B segregated at the Σ3 (112)[1-10] symmetric tilt grain boundary in fcc Ir, 0.72 nm² per solute atom / RPBE (remark: the same calculation in r2SCAN missed its lab check) / segregation energy from an interstitial site in bulk Ir (negative if bound) (most stable site): -1.45 eV
C at the coincidence-site interface joining Ir(111) to TiN(001), interfacial solute density of one atom per 1.02 nm², 16:11 surface cells in coincidence at 4.3°, TiN side strained by 3.6% and 0.3% / RPBE (remark: not checked against measurements; an idealized interface, with no sites tried inside the TiN) / segregation energy from an interstitial site in bulk Ir (negative if bound) (most stable site): -2.15 eV